GdCu2O4 (I41/a) / r2SCAN / distance to the next valence band of its spin: 0.78 eV
CuIrTaO6 (P42nm) / r2SCAN / distance to the next valence band of its spin: 0.00 eV
FeIn(BO3)2 (R-3) / r2SCAN+U / distance to the next valence band of its spin: 0.22 eV
BaMo2O2(P2O7)2 (P21/c) / r2SCAN+U / distance to the next valence band of its spin: 0.00 eV
AgPbPuCl6 (P42nm) / r2SCAN+rVV10 / distance to the next valence band of its spin: 0.00 eV / distance to the valence top of the other spin: 1.05 eV
Ba2MnO4 (I4/mmm) / r2SCAN+U / distance to the next valence band of its spin: 0.01 eV
CuTiO3 (P-1) / r2SCAN / distance to the next valence band of its spin: 0.14 eV
AgMgP2O7 (C2) / r2SCAN / distance to the next valence band of its spin: 0.17 eV
Er3BeCrS7 (P63) / r2SCAN / distance to the next valence band of its spin: 0.00 eV
Y2GeRuO8 (C2) / r2SCAN / distance to the next valence band of its spin: 0.45 eV
CaNiP2O7 (P-1) / r2SCAN+U / distance to the next valence band of its spin: 0.01 eV
Ba2ZnSbO6 (R-3m) / r2SCAN / distance to the next valence band of its spin: 0.00 eV